With GGA-PBE, we obtain for CaGa2P2 (P63/mmc) (at 1 GPa) a volumetric change of -1.518 %. With RPBE, we obtain for a two-dimensional structure of Al2 Te4 Zn1 (remark: doubtful) a vacuum work function of 3.49 eV.